{"compound": "rhombohedral PdNi3Ga3Al", "space_group": "R3, no. 146", "system": "Ga_Pd⁰ center, 32 atoms/cell", "method": "DFT-LDA", "density of states within about 0.4 eV of the Fermi energy [states/eV per atom]": 0.241}
{"compound": "tetragonal Rb2TlCl5", "space_group": "I4mm, no. 107", "method": "PET-MAD-S 1.6 (machine-learned potential)", "volume [Å³/atom]": 33.9}
{"compound": "monoclinic Pb3SnS4(010)", "space_group": "C2/m, no. 12", "system": "d_slab = 4.1 Å", "method": "hybrid DFT (HSE06)", "computed VBM–CBM gap [eV]": 2.23}
{"compound": "orthorhombic SrPb2Se3", "space_group": "Immm, no. 71", "method": "GLLB-SC", "hole effective mass (harmonic mean over directions) [mₑ]": 0.297}
{"compound": "IrRhPd", "space_group": "P-3m1", "system": "(10-10) surface, 9.4 Å film", "method": "PET-OMAD-S (machine-learned potential)", "surface energy σ [J m-2]": 2.40}
{"compound": "tetragonal Rb3O4F(110)", "space_group": "I4/mmm, no. 139", "system": "d_slab = 11.4 Å", "method": "DFT (PBEsol)", "density of states within about 0.2 eV of the Fermi energy [states/eV per atom]": 1.404}
{"compound": "orthorhombic Cu2ZnTiS4", "space_group": "Pmn21, no. 31", "method": "DFT (PBEsol)", "computed VBM–CBM gap [eV]": 0.88}
{"compound": "trigonal TaNbMo2C2", "space_group": "P3m1, no. 156", "system": "Zr_Ta center, 1-in-4 replacement", "method": "r2SCAN+D3(BJ)", "density of states within about 0.4 eV of the Fermi energy [states/eV per atom]": 0.369}
{"compound": "rhombohedral Cs3K2LiBi2", "space_group": "R-3m, no. 166", "method": "rev-vdW-DF2", "remark": "doubtful", "hole effective mass (harmonic mean over directions) [mₑ]": 1.349}
{"compound": "monoclinic Sc2Pt2Ga3Al", "space_group": "Cm, no. 8", "system": "Sc_Pt⁰ center (next to 1 Al, 5 Ga and 3 Sc), 32 atoms/cell", "method": "hybrid DFT (HSE06)", "density of states within about 0.4 eV of the Fermi energy [states/eV per atom]": 0.331}
{"compound": "Zr2O", "space_group": "P-31m", "system": "neutral O vacancy (site 2 of 2), 27-atom cell, Zr-rich", "method": "DFT-LDA", "remark": "doubtful: it includes the strain energy of another functional's geometry", "formation energy [eV]": -0.11}
{"compound": "tetragonal Cs3Au2Br(101)", "space_group": "P4/mmm, no. 123", "system": "d_slab = 8.0 Å", "method": "hybrid DFT (HSE06)", "E_vac − E_CBM [eV]": 1.58}